First-principles data

MgHF3 (P2_1/m) | r2SCAN+rVV10 | formation energy: -2.94 eV/atom
Ni5In3Ge2 (Cmcm) | r2SCAN meta-GGA | formation energy: -0.19 eV/atom
Ni6GaAs (P4/mmm) | r2SCAN meta-GGA | formation energy: -0.22 eV/atom
KNa9Tl3 (C2/m) | r2SCAN meta-GGA | formation energy: -0.08 eV/atom
Ni2Pt5Zn (Pbam) | r2SCAN meta-GGA | formation energy: -0.23 eV/atom
Cu2NpI6 (C2/m) | r2SCAN+U+rVV10 | formation energy: -0.74 eV/atom
Na3PuBr7 (Cm) | r2SCAN+rVV10 | formation energy: -1.63 eV/atom
Ta6RhPt5 (Immm) | r2SCAN meta-GGA | formation energy: -0.67 eV/atom
Ba2ZnGa (P2_1/m) | r2SCAN meta-GGA | formation energy: -0.34 eV/atom
Ru5Ir3 (Pmm2) | r2SCAN meta-GGA | formation energy: -0.03 eV/atom
Y2Pt4InSi3 (P-4m2) | r2SCAN meta-GGA | formation energy: -1.06 eV/atom
Hf2PdSi2 (Immm) | r2SCAN meta-GGA | formation energy: -0.88 eV/atom
Cu2ZnSI2 (Cmc21) | r2SCAN+rVV10 | formation energy: -0.41 eV/atom
C2H5N3S2 (P2_1) | r2SCAN+rVV10 | formation energy: -0.17 eV/atom
ScCr3O9 (Cc) | r2SCAN+U | formation energy: -2.10 eV/atom
CH4FMgNa3O7P2 (P2_1/m) | r2SCAN+rVV10 | formation energy: -2.00 eV/atom
GaAmTeO6 (P-31c) | r2SCAN meta-GGA | formation energy: -2.05 eV/atom
C26H20B2Cl2N4O4 (P-1) | r2SCAN+rVV10 | formation energy: -0.24 eV/atom
K2ReS4 (P21/m) | r2SCAN+rVV10 | formation energy: -0.91 eV/atom
Sc3Ni2RuGa3 (P-62m) | r2SCAN meta-GGA | formation energy: -0.65 eV/atom
Ra2YbPuO6 (Fm-3m) | r2SCAN+U | formation energy: -3.25 eV/atom
RbNaZn2Br6 (C2/c) | r2SCAN+rVV10 | formation energy: -1.33 eV/atom
C12H12F6N4Si (P-1) | r2SCAN+rVV10 | formation energy: -0.73 eV/atom
Y2Ga4Al3 (Cmce) | r2SCAN meta-GGA | formation energy: -0.49 eV/atom
Na2BaOsO5 (Immm) | r2SCAN meta-GGA | formation energy: -1.88 eV/atom
Mo2TeSeS2 (P3m1) | r2SCAN+rVV10 | formation energy: -0.70 eV/atom
C6H16Cl4N4Pt (P21/c) | r2SCAN+rVV10 | formation energy: -0.36 eV/atom
Rb2ThPuTe4 (P2/m) | r2SCAN+rVV10 | formation energy: -1.45 eV/atom
Mg3SnBr8 (R-3m) | r2SCAN+rVV10 | formation energy: -1.45 eV/atom
Fr4CrPo4 (I-42m) | r2SCAN+rVV10 | formation energy: -0.71 eV/atom
Ba6RhPtAu (P-31c) | r2SCAN meta-GGA | formation energy: -0.51 eV/atom
Mn3Ti5O16 (Cm) | r2SCAN+U | formation energy: -2.65 eV/atom